First-principles data

crystal, symmetry, case, theory, result
Sc2InS, R-3m, (10-14) surface, r2SCAN, workfunction 3.4 eV
HgCd7Te8 (mercury cadmium telluride), "F-43m, No. 216", -, HSE06+D3, average volume per atom 33 Å^3/atom
CaN2OZr2, "P4/nmm, No. 129", -, r2SCAN, calculated density 5.90 g/cc; energy relative to the most stable decomposition products 62 meV per atom; cohesive energy of the solid 6.63 eV per atom; electronic density of states at the Fermi level N(E_F) 0.25 per eV per atom
TaW3C4 (tantalum tungsten carbide), "P6_3/mmc, No. 194", -, r2SCAN, rigidity modulus 264 GPa; Young's modulus of elasticity 642 GPa
Hf4Te3 (hafnium telluride), "I4/mmm, No. 139", -, r2SCAN+rVV10, E_form -0.6 eV per atom
BaMgO2 (barium magnesium oxide), "P3_121, No. 152", -, r2SCAN+rVV10, calculated density 4.79 g/cc; energy relative to the most stable decomposition products 69 meV per atom; cohesive energy of the solid 5.29 eV per atom
CsPt4Ge3 (cesium platinum germanide), "Cmcm, No. 63", -, r2SCAN, E_form -0.3 eV per atom
As2CdMgSeSr2, "P6_3mc, No. 186", -, r2SCAN, calculated density 4.72 g/cc; energy relative to the most stable decomposition products 29 meV per atom; cohesive energy of the solid 3.44 eV per atom